Relaxed structures from a DFT study of the reaction Mg-O-H* + GaMe3 → Mg-O-GaMe2* + CH4 (next cycle's ligand exchange; following O-H* + MgCp2 → O-Mg(C5H5)* + CpH and then O-Mg(C5H5)* + H2O → O-Mg(OH)* + CpH; the grafted Mg is bonded to two O and one OH of the surface) on α-cristobalite SiO2(101) with 4.9 single silanols per nm²

They can include metastable forms, forms that only their symmetry keeps from distorting, and reference structures, such as a clean host or a free molecule. Many lattices were held, and may come from another functional. Learned potentials proposed many of the starting structures, and made any amorphous part.

A slab (3 C, 1 Ga, 25 H, 1 Mg, 65 O and 32 Si atoms), relaxed in r2SCAN+rVV10 with the first 40 atoms held:
127
Lattice="12.8567 0 0 -2.0524 12.6918 0 0 0 27.5" pbc="T T F"
H 7.08 2.814 6
H 3.353 5.987 6
H -0.375 9.16 6
H 8.755 12.333 6
H 1.73 0.184 6.474
H 10.859 3.357 6.474
H 7.132 6.53 6.474
H 3.405 9.703 6.474
O 5.86 1.102 7.332
O 2.133 4.275 7.332
O 11.262 7.448 7.332
O 7.535 10.621 7.332
Si 6.589 2.542 7.355
Si 2.862 5.715 7.355
Si -0.866 8.888 7.355
Si 8.264 12.061 7.355
Si 2.254 0.295 7.843
O 9.267 0.518 7.773
Si 11.383 3.467 7.843
O 5.539 3.691 7.773
Si 7.656 6.64 7.843
O 1.812 6.864 7.773
Si 3.929 9.813 7.843
O 10.941 10.037 7.773
O 0 2.816 7.898
O 9.129 5.989 7.898
O 5.402 9.162 7.898
O 1.675 12.335 7.898
Si 5.232 0.017 8.345
O 2.383 1.84 8.29
Si 1.505 3.19 8.345
O 11.512 5.013 8.29
Si 10.634 6.363 8.345
O 7.785 8.186 8.29
Si 6.907 9.536 8.345
O 4.058 11.358 8.29
O 7.806 2.577 8.414
O 4.078 5.75 8.414
O 0.351 8.923 8.414
O 9.481 12.096 8.414
Si 9.111 1.724 8.845
O 10.409 2.68 8.867
Si 5.378 4.895 8.857
O 6.682 5.848 8.865
Si 1.649 8.062 8.854
O 2.953 9.02 8.865
Si 10.779 11.235 8.855
O -0.775 12.193 8.864
O 1.511 3.844 9.813
O 10.648 7.01 9.822
O 6.934 10.181 9.822
O 5.251 0.616 9.864
O 8.937 1.144 10.343
O 1.452 7.452 10.335
O 10.562 10.653 10.344
O 5.187 4.34 10.363
O 0.075 2.16 11.231
O 9.185 5.344 11.225
O 5.447 8.489 11.188
Si 6.244 9.893 11.24
O 1.654 11.682 11.241
Si 4.503 0.383 11.278
Si 0.834 3.593 11.251
Si 9.968 6.764 11.259
O -0.204 4.785 11.584
O 8.942 7.969 11.591
O 5.196 11.095 11.563
O 3.579 1.642 11.66
Si 9.415 1.371 11.874
Si 5.656 4.553 11.903
Si 1.906 7.692 11.874
Si 11.048 10.847 11.882
O 7.127 3.942 12.142
O 3.384 7.084 12.132
O -0.362 10.192 12.112
O 10.873 0.765 12.169
O 2.023 9.256 12.209
O -1.675 12.417 12.241
O 9.49 2.928 12.268
O 5.77 6.117 12.299
Si 12.437 1.118 12.382
O 2.007 3.644 12.356
Si 8.674 4.318 12.382
O 11.122 6.784 12.392
Si 4.92 7.487 12.363
O 7.371 9.938 12.395
Si 1.173 10.628 12.428
O 5.652 0.32 12.5
Si -0.417 5.909 12.738
Si 8.71 9.085 12.746
Si 5.039 12.237 12.671
O 8.327 0.546 12.763
Si 3.314 2.798 12.787
O 4.61 3.764 12.849
O 0.862 6.894 12.823
O 9.963 10.098 12.829
O -0.156 1.8 13.836
O 8.924 5.023 13.828
O 5.152 8.262 13.787
O 1.459 11.263 13.838
H 0.762 1.773 14.152
O 2.904 2.147 14.199
H 9.83 4.965 14.169
O -0.777 5.186 14.153
H 6.035 8.146 14.17
O 8.352 8.363 14.161
O 4.711 11.535 14.151
H 6.76 2.279 14.332
H -0.362 4.336 14.343
H 8.745 7.5 14.338
H 4.947 10.598 14.254
Mg 2.833 12.303 14.506
H 3.523 1.8 14.896
C 7.178 2.17 15.341
H 7.731 1.227 15.394
H 7.913 2.975 15.445
H 4.471 4.296 15.593
O 4.491 0.871 15.878
H 3.901 0.593 16.585
C 4.605 3.941 16.619
Ga 5.766 2.34 16.724
H 3.614 3.762 17.049
H 5.057 4.758 17.192
H 6.52 0.529 18.427
C 6.037 1.508 18.498
H 5.089 1.382 19.033
H 6.672 2.138 19.129

A slab (3 C, 1 Ga, 25 H, 1 Mg, 65 O and 32 Si atoms), relaxed in r2SCAN+rVV10 with the first 40 atoms held:
127
Lattice="12.8567 0 0 -2.0524 12.6918 0 0 0 27.5" pbc="T T F"
H 7.08 2.814 6
H 3.353 5.987 6
H -0.375 9.16 6
H 8.755 12.333 6
H 1.73 0.184 6.474
H 10.859 3.357 6.474
H 7.132 6.53 6.474
H 3.405 9.703 6.474
O 5.86 1.102 7.332
O 2.133 4.275 7.332
O 11.262 7.448 7.332
O 7.535 10.621 7.332
Si 6.589 2.542 7.355
Si 2.862 5.715 7.355
Si -0.866 8.888 7.355
Si 8.264 12.061 7.355
Si 2.254 0.295 7.843
O 9.267 0.518 7.773
Si 11.383 3.467 7.843
O 5.539 3.691 7.773
Si 7.656 6.64 7.843
O 1.812 6.864 7.773
Si 3.929 9.813 7.843
O 10.941 10.037 7.773
O 0 2.816 7.898
O 9.129 5.989 7.898
O 5.402 9.162 7.898
O 1.675 12.335 7.898
Si 5.232 0.017 8.345
O 2.383 1.84 8.29
Si 1.505 3.19 8.345
O 11.512 5.013 8.29
Si 10.634 6.363 8.345
O 7.785 8.186 8.29
Si 6.907 9.536 8.345
O 4.058 11.358 8.29
O 7.806 2.577 8.414
O 4.078 5.75 8.414
O 0.351 8.923 8.414
O 9.481 12.096 8.414
Si 9.111 1.722 8.847
O 10.407 2.681 8.866
Si 5.379 4.895 8.855
O 6.681 5.85 8.863
Si 1.649 8.063 8.854
O 2.954 9.019 8.863
Si 10.779 11.235 8.856
O -0.776 12.194 8.863
O 5.236 0.635 9.85
O 1.507 3.839 9.815
O 10.64 7.003 9.825
O 6.938 10.181 9.821
O 8.942 1.142 10.348
O 1.454 7.462 10.338
O 10.567 10.651 10.345
O 5.208 4.338 10.363
O 0.029 2.19 11.24
O 9.14 5.377 11.249
O 5.435 8.518 11.202
Si 6.243 9.916 11.242
O 1.631 11.712 11.239
Si 4.48 0.415 11.262
Si 0.819 3.608 11.252
Si 9.952 6.783 11.262
O 3.559 1.677 11.637
O -0.208 4.82 11.562
O 8.943 8.003 11.583
O 5.214 11.134 11.554
Si 9.402 1.388 11.882
Si 5.637 4.566 11.91
Si 1.898 7.72 11.878
Si 11.048 10.866 11.883
O 3.373 7.108 12.148
O -0.366 10.216 12.134
O 10.853 0.783 12.213
O 9.479 2.953 12.248
O 7.102 3.95 12.215
O 2.017 9.285 12.204
O -1.689 12.441 12.22
O 5.763 6.136 12.284
Si 12.424 1.138 12.396
O 1.974 3.65 12.372
Si 8.656 4.334 12.397
O 11.1 6.79 12.401
Si 4.912 7.505 12.369
O 7.367 9.958 12.4
Si 1.172 10.661 12.437
O 5.646 0.35 12.451
Si -0.423 5.928 12.728
Si 8.709 9.111 12.745
Si 5.018 12.27 12.662
O 8.289 0.607 12.785
Si 3.287 2.8 12.806
O 4.574 3.796 12.841
O 0.845 6.926 12.821
O 9.959 10.124 12.834
O 5.149 8.259 13.803
O 1.472 11.293 13.846
O -0.138 1.8 13.851
O 8.926 4.994 13.864
O -0.777 5.191 14.139
O 4.686 11.569 14.137
H 0.783 1.765 14.163
O 2.967 2.148 14.226
H 9.85 4.973 14.162
H 6.047 8.18 14.16
O 8.35 8.38 14.157
H 4.872 10.619 14.22
H -0.332 4.357 14.334
H 8.77 7.533 14.345
Mg 2.8 12.425 14.478
H 3.819 1.865 14.841
H 8.678 2.355 15.122
H 6.153 5.084 15.232
O 4.966 1.346 15.397
H 4.521 4.506 15.642
Ga 6.22 2.6 15.749
H 8.099 0.842 15.846
C 8.051 1.931 15.911
C 5.578 4.435 15.9
H 8.482 2.243 16.866
H 5.721 4.805 16.92
H 5.114 1.634 18.057
H 6.435 2.714 18.614
C 5.622 2.057 18.926
H 6.033 1.248 19.53
H 4.907 2.631 19.514

A slab (3 C, 1 Ga, 25 H, 1 Mg, 65 O and 32 Si atoms), relaxed in r2SCAN+rVV10 with the first 40 atoms held:
127
Lattice="12.8567 0 0 -2.0524 12.6918 0 0 0 27.5" pbc="T T F"
H 7.08 2.814 6
H 3.353 5.987 6
H -0.375 9.16 6
H 8.755 12.333 6
H 1.73 0.184 6.474
H 10.859 3.357 6.474
H 7.132 6.53 6.474
H 3.405 9.703 6.474
O 5.86 1.102 7.332
O 2.133 4.275 7.332
O 11.262 7.448 7.332
O 7.535 10.621 7.332
Si 6.589 2.542 7.355
Si 2.862 5.715 7.355
Si -0.866 8.888 7.355
Si 8.264 12.061 7.355
Si 2.254 0.295 7.843
O 9.267 0.518 7.773
Si 11.383 3.467 7.843
O 5.539 3.691 7.773
Si 7.656 6.64 7.843
O 1.812 6.864 7.773
Si 3.929 9.813 7.843
O 10.941 10.037 7.773
O 0 2.816 7.898
O 9.129 5.989 7.898
O 5.402 9.162 7.898
O 1.675 12.335 7.898
Si 5.232 0.017 8.345
O 2.383 1.84 8.29
Si 1.505 3.19 8.345
O 11.512 5.013 8.29
Si 10.634 6.363 8.345
O 7.785 8.186 8.29
Si 6.907 9.536 8.345
O 4.058 11.358 8.29
O 7.806 2.577 8.414
O 4.078 5.75 8.414
O 0.351 8.923 8.414
O 9.481 12.096 8.414
Si 9.103 1.72 8.85
Si 5.377 4.898 8.837
O 10.409 2.67 8.868
O 6.684 5.845 8.867
Si 1.651 8.066 8.856
O 2.956 9.02 8.862
Si 10.778 11.235 8.858
O -0.775 12.193 8.864
O 5.313 0.635 9.838
O 10.669 6.971 9.839
O 6.925 10.193 9.82
O 1.523 3.764 9.863
O 8.864 1.158 10.346
O 5.139 4.325 10.322
O 1.473 7.481 10.347
O 10.557 10.663 10.351
O 1.735 11.617 11.141
Si 4.552 0.33 11.218
O 5.525 8.461 11.199
O 0.026 2.118 11.278
Si 0.858 3.508 11.316
O 9.259 5.288 11.288
Si 10.044 6.707 11.301
Si 6.285 9.885 11.261
O 3.571 1.566 11.55
O 9.008 7.904 11.631
O 5.222 11.057 11.641
O -0.11 4.742 11.679
Si 5.674 4.519 11.83
Si 9.357 1.329 11.877
Si 1.964 7.714 11.878
Si 11.077 10.823 11.882
O 7.126 3.834 11.976
O -0.313 10.198 12.044
O 10.807 0.66 12.061
O 3.44 7.081 12.096
O 9.48 2.871 12.333
O 5.822 6.065 12.263
O 2.082 9.27 12.253
O -1.697 12.388 12.298
Si 12.342 1.05 12.379
Si 8.64 4.257 12.369
O 11.203 6.711 12.422
Si 4.982 7.446 12.353
O 7.448 9.912 12.38
Si 1.217 10.644 12.387
O 5.656 0.342 12.456
O 2.011 3.428 12.468
Si 3.414 2.68 12.705
Si 5.003 12.207 12.738
O 8.28 0.546 12.814
O 4.616 3.748 12.778
Si -0.303 5.895 12.815
O 0.936 6.925 12.836
Si 8.764 9.041 12.759
O 10.034 10.034 12.843
O 1.44 11.392 13.749
O 8.739 4.992 13.813
O 5.201 8.165 13.802
O 12.426 1.724 13.858
O 3.478 1.813 14.11
H 6.108 8.144 14.144
O 8.383 8.339 14.178
O 4.626 11.589 14.211
O -0.403 5.251 14.291
H 4.69 10.629 14.317
Mg 4.608 0.041 14.418
H 0.336 1.519 14.4
H 11.994 4.411 14.387
H 8.795 7.486 14.366
H 8.23 4.571 14.531
H 6.443 3.399 14.629
H 3.548 2.343 14.941
C 6.729 3.465 15.684
H 3.302 4.063 15.66
H 7.688 2.958 15.837
H 6.825 4.522 15.963
O 5.192 0.767 16.073
C 3.475 3.432 16.542
H 5.748 0.234 16.647
H 2.626 2.748 16.662
Ga 5.309 2.629 16.823
H 3.396 4.124 17.388
C 5.753 2.238 18.706
H 6.657 1.625 18.788
H 4.939 1.704 19.205
H 5.939 3.155 19.271

A slab (3 C, 1 Ga, 25 H, 1 Mg, 65 O and 32 Si atoms), relaxed in r2SCAN+rVV10 with the first 40 atoms held:
127
Lattice="12.8567 0 0 -2.0524 12.6918 0 0 0 27.5" pbc="T T F"
H 7.08 2.814 6
H 3.353 5.987 6
H -0.375 9.16 6
H 8.755 12.333 6
H 1.73 0.184 6.474
H 10.859 3.357 6.474
H 7.132 6.53 6.474
H 3.405 9.703 6.474
O 5.86 1.102 7.332
O 2.133 4.275 7.332
O 11.262 7.448 7.332
O 7.535 10.621 7.332
Si 6.589 2.542 7.355
Si 2.862 5.715 7.355
Si -0.866 8.888 7.355
Si 8.264 12.061 7.355
Si 2.254 0.295 7.843
O 9.267 0.518 7.773
Si 11.383 3.467 7.843
O 5.539 3.691 7.773
Si 7.656 6.64 7.843
O 1.812 6.864 7.773
Si 3.929 9.813 7.843
O 10.941 10.037 7.773
O 0 2.816 7.898
O 9.129 5.989 7.898
O 5.402 9.162 7.898
O 1.675 12.335 7.898
Si 5.232 0.017 8.345
O 2.383 1.84 8.29
Si 1.505 3.19 8.345
O 11.512 5.013 8.29
Si 10.634 6.363 8.345
O 7.785 8.186 8.29
Si 6.907 9.536 8.345
O 4.058 11.358 8.29
O 7.806 2.577 8.414
O 4.078 5.75 8.414
O 0.351 8.923 8.414
O 9.481 12.096 8.414
Si 9.104 1.721 8.844
Si 5.383 4.897 8.84
O 10.41 2.67 8.866
O 6.681 5.854 8.864
Si 1.649 8.064 8.86
O 2.955 9.017 8.863
Si 10.777 11.235 8.857
O -0.777 12.194 8.866
O 5.286 0.65 9.828
O 10.676 7.017 9.815
O 6.878 10.186 9.831
O 1.544 3.755 9.867
O 8.877 1.148 10.337
O 5.215 4.294 10.324
O 1.455 7.471 10.349
O 10.542 10.666 10.349
O 1.725 11.611 11.122
Si 4.529 0.332 11.208
O 9.25 5.306 11.184
O 0.054 2.122 11.308
Si 0.896 3.507 11.325
Si 10.013 6.735 11.251
O 5.456 8.531 11.278
Si 6.261 9.929 11.301
O 3.541 1.564 11.557
O 8.969 7.912 11.601
O -0.084 4.741 11.664
O 5.253 11.132 11.729
Si 5.719 4.542 11.84
Si 9.398 1.358 11.852
Si 1.942 7.697 11.885
Si 11.069 10.804 11.879
O -0.319 10.181 12.015
O 10.83 0.652 12.051
O 7.184 3.916 12.093
O 3.409 7.05 12.1
O 9.571 2.912 12.243
O 5.823 6.104 12.201
O 2.058 9.254 12.249
Si 8.732 4.292 12.344
O -1.704 12.363 12.32
O 5.641 0.365 12.419
Si 12.365 1.041 12.383
O 11.176 6.738 12.373
Si 4.943 7.451 12.385
O 7.456 9.933 12.386
Si 1.207 10.638 12.368
O 2.04 3.447 12.49
Si 3.449 2.689 12.71
O 8.306 0.646 12.822
O 4.641 3.765 12.76
Si -0.356 5.898 12.766
O 0.904 6.899 12.846
Si 8.75 9.032 12.754
O 10.037 10.005 12.842
Si 5.011 12.325 12.775
O 1.409 11.401 13.723
O 12.527 1.756 13.842
O 8.966 5.007 13.79
O 5.12 8.046 13.878
O 3.573 1.831 14.126
H 9.874 4.973 14.13
O -0.739 5.204 14.192
H 6.021 8.145 14.213
O 8.385 8.31 14.165
H 8.694 7.404 14.293
O 4.581 11.871 14.291
H 6.555 2.304 14.402
H -0.318 4.362 14.399
Mg 2.575 12.643 14.486
H 12.651 1.179 14.599
H 3.845 2.322 14.916
H 5.176 11.969 15.057
C 6.587 2.748 15.405
H 7.523 3.315 15.447
H 5.781 3.491 15.459
H 8.642 0.111 15.93
O 4.851 0.456 16.312
C 7.987 0.037 16.811
Ga 6.526 1.424 16.892
H 5.574 11.695 16.907
H 4.402 0.072 17.067
H 8.651 0.181 17.671
C 6.033 2.023 18.708
H 5.139 2.655 18.695
H 6.835 2.607 19.169
H 5.834 1.175 19.372

A slab (3 C, 1 Ga, 25 H, 1 Mg, 65 O and 32 Si atoms), relaxed in r2SCAN+rVV10 with the first 40 atoms held:
127
Lattice="12.8567 0 0 -2.0524 12.6918 0 0 0 27.5" pbc="T T F"
H 7.08 2.814 6
H 3.353 5.987 6
H -0.375 9.16 6
H 8.755 12.333 6
H 1.73 0.184 6.474
H 10.859 3.357 6.474
H 7.132 6.53 6.474
H 3.405 9.703 6.474
O 5.86 1.102 7.332
O 2.133 4.275 7.332
O 11.262 7.448 7.332
O 7.535 10.621 7.332
Si 6.589 2.542 7.355
Si 2.862 5.715 7.355
Si -0.866 8.888 7.355
Si 8.264 12.061 7.355
Si 2.254 0.295 7.843
O 9.267 0.518 7.773
Si 11.383 3.467 7.843
O 5.539 3.691 7.773
Si 7.656 6.64 7.843
O 1.812 6.864 7.773
Si 3.929 9.813 7.843
O 10.941 10.037 7.773
O 0 2.816 7.898
O 9.129 5.989 7.898
O 5.402 9.162 7.898
O 1.675 12.335 7.898
Si 5.232 0.017 8.345
O 2.383 1.84 8.29
Si 1.505 3.19 8.345
O 11.512 5.013 8.29
Si 10.634 6.363 8.345
O 7.785 8.186 8.29
Si 6.907 9.536 8.345
O 4.058 11.358 8.29
O 7.806 2.577 8.414
O 4.078 5.75 8.414
O 0.351 8.923 8.414
O 9.481 12.096 8.414
Si 9.103 1.722 8.844
Si 5.376 4.896 8.835
O 10.41 2.671 8.868
O 6.682 5.845 8.867
Si 1.652 8.064 8.859
O 2.955 9.02 8.862
Si 10.778 11.235 8.858
O -0.776 12.194 8.865
O 5.305 0.654 9.826
O 10.683 6.979 9.835
O 6.892 10.188 9.83
O 1.541 3.766 9.862
O 8.875 1.154 10.34
O 5.138 4.288 10.306
O 1.483 7.473 10.349
O 10.558 10.671 10.355
O 1.751 11.609 11.118
Si 4.552 0.329 11.204
O 0.072 2.134 11.31
Si 0.907 3.524 11.328
O 9.277 5.304 11.282
Si 10.068 6.718 11.301
O 5.534 8.482 11.272
Si 6.295 9.902 11.301
O 3.56 1.554 11.556
O 9.034 7.914 11.635
O -0.071 4.75 11.685
O 5.257 11.08 11.736
Si 5.713 4.491 11.797
Si 9.405 1.341 11.854
O 7.168 3.803 11.917
Si 1.991 7.707 11.877
Si 11.099 10.818 11.881
O 10.847 0.648 12.025
O -0.29 10.191 12.017
O 3.459 7.054 12.088
O 5.858 6.041 12.193
O 2.108 9.266 12.236
O 9.546 2.886 12.297
Si 8.667 4.249 12.339
O -1.678 12.379 12.318
O 5.669 0.354 12.417
Si 12.376 1.049 12.374
O 11.229 6.717 12.42
Si 5.003 7.408 12.376
O 7.493 9.932 12.384
Si 1.24 10.637 12.366
O 2.071 3.46 12.469
Si 3.457 2.679 12.704
O 8.334 0.59 12.821
O 4.683 3.718 12.78
Si -0.279 5.901 12.818
O 0.955 6.936 12.845
Si 8.794 9.046 12.768
Si 5.026 12.286 12.767
O 10.072 10.03 12.858
O 1.445 11.396 13.725
O 12.501 1.771 13.833
O 8.72 4.966 13.796
O 5.203 7.995 13.87
O 3.551 1.807 14.113
H 6.112 8.088 14.187
O 8.418 8.345 14.188
H -0.658 4.308 14.326
O -0.41 5.237 14.285
O 4.583 11.849 14.285
H 8.82 7.487 14.372
H 8.313 4.456 14.516
Mg 2.605 12.659 14.461
H 12.538 1.203 14.607
H 7.179 2.394 14.558
H 3.754 2.282 14.931
H 5.192 11.86 15.044
C 7.193 2.759 15.592
H 6.541 3.636 15.669
H 8.223 3.057 15.831
H 6.623 12.458 16.016
O 4.975 0.646 16.228
Ga 6.733 1.344 16.939
H 5.436 11.495 16.949
C 5.938 12.469 16.877
H 4.442 0.415 16.992
H 6.592 12.518 17.753
C 6.178 1.937 18.739
H 5.37 2.674 18.691
H 7.009 2.401 19.279
H 5.832 1.097 19.352

A slab (3 C, 1 Ga, 25 H, 1 Mg, 65 O and 32 Si atoms), relaxed in r2SCAN+rVV10 with the first 40 atoms held:
127
Lattice="12.8567 0 0 -2.0524 12.6918 0 0 0 27.5" pbc="T T F"
H 7.08 2.814 6
H 3.353 5.987 6
H -0.375 9.16 6
H 8.755 12.333 6
H 1.73 0.184 6.474
H 10.859 3.357 6.474
H 7.132 6.53 6.474
H 3.405 9.703 6.474
O 5.86 1.102 7.332
O 2.133 4.275 7.332
O 11.262 7.448 7.332
O 7.535 10.621 7.332
Si 6.589 2.542 7.355
Si 2.862 5.715 7.355
Si -0.866 8.888 7.355
Si 8.264 12.061 7.355
Si 2.254 0.294 7.843
O 9.266 0.518 7.774
Si 11.383 3.467 7.843
O 5.539 3.691 7.774
Si 7.656 6.64 7.843
O 1.812 6.864 7.774
Si 3.929 9.813 7.843
O 10.942 10.037 7.774
O 0 2.816 7.898
O 9.129 5.989 7.898
O 5.402 9.162 7.898
O 1.675 12.335 7.898
Si 5.232 0.017 8.345
O 2.383 1.84 8.29
Si 1.505 3.19 8.345
O 11.512 5.013 8.29
Si 10.634 6.363 8.345
O 7.785 8.186 8.29
Si 6.907 9.536 8.345
O 4.058 11.358 8.29
O 7.806 2.577 8.414
O 4.078 5.75 8.414
O 0.351 8.923 8.414
O 9.48 12.096 8.414
Si 9.108 1.72 8.851
O 10.407 2.677 8.868
Si 5.379 4.895 8.855
O 6.682 5.85 8.865
Si 1.65 8.064 8.854
O 2.956 9.019 8.865
Si 10.779 11.236 8.855
O -0.776 12.195 8.865
O 5.229 0.647 9.841
O 1.512 3.841 9.817
O 10.647 7.008 9.824
O 6.956 10.184 9.818
O 1.46 7.463 10.339
O 10.565 10.652 10.343
O 8.93 1.135 10.351
O 5.2 4.345 10.366
O 0.048 2.192 11.249
O 5.451 8.525 11.196
Si 6.259 9.924 11.237
Si 4.519 0.422 11.279
Si 0.832 3.612 11.256
O 9.172 5.371 11.252
Si 9.969 6.783 11.265
O 1.662 11.721 11.251
O 5.236 11.144 11.537
O -0.187 4.825 11.578
O 8.954 7.998 11.593
O 3.578 1.677 11.652
Si 9.406 1.372 11.882
Si 5.655 4.572 11.906
Si 1.915 7.726 11.874
Si 11.062 10.865 11.875
O 3.39 7.115 12.146
O -0.347 10.217 12.106
O 10.864 0.767 12.18
O 9.488 2.937 12.245
O 7.12 3.956 12.187
O 2.038 9.291 12.198
O -1.672 12.439 12.218
O 5.775 6.141 12.286
O 5.708 0.394 12.416
Si 12.428 1.129 12.387
O 1.994 3.655 12.374
Si 8.675 4.324 12.392
O 11.122 6.802 12.399
Si 4.93 7.513 12.362
O 7.382 9.961 12.398
Si 1.187 10.665 12.428
Si -0.404 5.942 12.736
Si 8.724 9.115 12.746
Si 5.025 12.272 12.657
O 8.324 0.581 12.814
Si 3.313 2.814 12.79
O 0.866 6.936 12.827
O 9.98 10.122 12.833
O 4.599 3.804 12.857
O 5.176 8.274 13.796
O -0.167 1.783 13.854
O 8.935 4.976 13.862
O 1.458 11.275 13.85
H 6.075 8.18 14.147
H 5.021 10.562 14.143
O 4.714 11.485 14.101
H 0.746 1.743 14.181
O 2.945 2.192 14.23
H 9.856 4.956 14.166
O -0.761 5.216 14.153
O 8.356 8.4 14.164
H -0.306 4.394 14.366
H 8.806 7.577 14.387
H 3.673 1.795 14.775
Mg 2.857 11.931 14.871
H 5.732 1.693 15.324
O 5.011 1.076 15.48
H 1.897 10.65 16.521
H 3.682 10.544 16.558
C 2.809 11.089 16.955
Ga 4.972 0.429 17.425
H 2.434 0.794 17.422
H 7.545 0.506 17.459
H 2.775 10.759 17.998
C 6.753 0.907 18.098
C 3.248 1.081 18.093
H 6.878 1.992 18.153
H 3.247 2.171 18.178
H 6.913 0.512 19.105
H 3.023 0.673 19.082

A slab (2 C, 1 Ga, 21 H, 1 Mg, 65 O and 32 Si atoms), relaxed in r2SCAN+rVV10 with the first 40 atoms held:
122
Lattice="12.8567 0 0 -2.0524 12.6918 0 0 0 27.5" pbc="T T F"
H 7.08 2.814 6
H 3.353 5.987 6
H -0.375 9.16 6
H 8.755 12.333 6
H 1.73 0.184 6.474
H 10.859 3.357 6.474
H 7.132 6.53 6.474
H 3.405 9.703 6.474
O 5.86 1.102 7.332
O 2.133 4.275 7.332
O 11.262 7.448 7.332
O 7.535 10.621 7.332
Si 6.589 2.542 7.355
Si 2.862 5.715 7.355
Si -0.866 8.888 7.355
Si 8.264 12.061 7.355
Si 2.254 0.295 7.843
O 9.267 0.518 7.773
Si 11.383 3.467 7.843
O 5.539 3.691 7.773
Si 7.656 6.64 7.843
O 1.812 6.864 7.773
Si 3.929 9.813 7.843
O 10.941 10.037 7.773
O 0 2.816 7.898
O 9.129 5.989 7.898
O 5.402 9.162 7.898
O 1.675 12.335 7.898
Si 5.232 0.017 8.345
O 2.383 1.84 8.29
Si 1.505 3.19 8.345
O 11.512 5.013 8.29
Si 10.634 6.363 8.345
O 7.785 8.186 8.29
Si 6.907 9.536 8.345
O 4.058 11.358 8.29
O 7.806 2.577 8.414
O 4.078 5.75 8.414
O 0.351 8.923 8.414
O 9.481 12.096 8.414
Si 9.108 1.721 8.845
O 10.405 2.68 8.865
Si 5.381 4.895 8.852
O 6.679 5.854 8.862
Si 1.65 8.066 8.856
O 2.955 9.019 8.864
Si 10.782 11.236 8.857
O -0.776 12.196 8.862
O 5.289 0.642 9.829
O 1.51 3.811 9.836
O 10.634 7.003 9.825
O 6.874 10.199 9.823
O 8.927 1.126 10.338
O 10.592 10.65 10.35
O 5.227 4.322 10.354
O 1.449 7.489 10.351
Si 4.461 0.475 11.196
O 1.617 11.768 11.222
O -0.068 2.238 11.255
Si 0.808 3.607 11.273
O 9.069 5.44 11.26
Si 9.925 6.819 11.256
O 5.388 8.583 11.261
Si 6.194 9.984 11.266
O 3.542 1.772 11.421
O -0.163 4.87 11.564
O 8.945 8.065 11.559
O 5.173 11.203 11.621
Si 9.345 1.417 11.872
Si 5.602 4.58 11.908
Si 1.877 7.775 11.891
Si 11.049 10.906 11.89
O 10.78 0.796 12.248
O 9.455 2.995 12.174
O 5.722 6.157 12.242
O 3.337 7.142 12.184
O 2.005 9.342 12.204
O -0.357 10.301 12.197
O -1.735 12.49 12.192
O 7.066 3.979 12.283
O 5.581 0.48 12.427
Si 12.35 1.164 12.395
O 1.924 3.563 12.442
Si 8.629 4.364 12.392
O 11.069 6.796 12.399
Si 4.882 7.529 12.396
O 7.358 10.018 12.388
Si 1.196 10.738 12.457
Si 3.293 2.724 12.745
Si -0.431 5.969 12.723
Si 8.694 9.167 12.725
Si 4.931 12.357 12.717
O 8.197 0.719 12.791
O 4.511 3.824 12.816
O 0.803 7.004 12.835
O 9.954 10.167 12.837
O 1.556 11.395 13.841
O -0.207 1.799 13.867
O 8.957 4.964 13.875
O 5.12 8.201 13.862
O 3.219 1.827 14.043
H 9.901 4.988 14.108
O -0.787 5.211 14.128
O 8.333 8.418 14.13
H 0.715 1.719 14.157
H 6.04 8.237 14.163
O 4.627 11.777 14.219
Mg 4.461 0.319 14.31
H -0.345 4.371 14.299
H 8.784 7.589 14.322
H 4.48 10.825 14.3
H 5.557 4.749 15.117
H 9.318 2.1 15.152
H 4.662 2.207 15.41
O 5.423 1.604 15.51
H 8.411 0.651 15.645
Ga 6.925 2.707 15.707
C 8.573 1.709 15.848
H 7.11 5.243 15.83
C 6.289 4.529 15.898
H 8.973 1.826 16.86
H 5.792 4.643 16.866
